C3N3Ti5V [Pm, No. 6], neutral N vacancy (next to 5 Ti and 1 V), 24-atom cell, from the pure elements by r2SCAN meta-GGA → formation energy 2.63 eV